First-principles data

## cubic NaClO3
revPBE+D3 results
low-frequency dielectric constant: 5.3
measured: static permittivity 5.76 (301 K, unclamped, at 1 kHz)

## pyrite-type OsTe2
optB88-vdW results
unit-cell edge length a: 6.496 angstrom
measured: a = 6.38 Å (C2 (pyrite type), diffraction)